Ag2GeSTe2 [Cmc21], (010) surface, 7.3 Å film | HSE06 | theoretical VBM–CBM gap 1.46 eV
VPt3S3Se5 [Cm] | r2SCAN+D3(BJ) | DOS near E_F (about ±0.4 eV) 0.279 states/eV per atom | electron spin polarization in an energy window around E_F 52.48 % | largest on-site spin moment 1.405 μ_B